Formula	Space group	Case	Theory	Remark	Electron work function [eV]	experiment
NiS₂ (nickel disulfide)	Pnma	(0 0 1) surface, 11.1 Å film	PBE	-	5.1	-
H₄Li₄Rh(0 0 1)	I4/m	8.1 Å film	LDA	-	3.0	-
bcc indium(1 1 0)	-	10.8 Å film	optB88-vdW	-	3.9	In (I4/mmm): work function 4.09 eV (polycrystal, photoelectric effect)
GaInPt(1 1 0)	F4̄3m	4.4 Å film	WC	-	4.2	-
AlIr	-	film, in (110) orientation,, about 11 Å thick	MS2	-	5.1	-
heazlewoodite (nickel subsulfide)	-	(0001) surface, 7.0 Å film	r²SCAN	-	5.3	-
WSiC2	P3m1	(11-20) surface, 9.3 Å film	optB86b-vdW	-	4.8	-
BiNbC2	R3m	sheet, 4 layers	optB88-vdW	doubtful	5.9	-
LiAg3	P63/mmc	(10-11) surface, 10.1 Å film	PBEsol	-	3.6	-
HfSiC2	R3m	(11-20) surface, 5.0 Å film	WC	-	3.5	-
Ni3Te2	P21/m	(010) surface, 11.5 Å film	PBE	-	4.6	-
ferroselite (iron diselenide)	-	(1 0 0) surface, 7.1 Å film	PBEsol	doubtful	5.1	-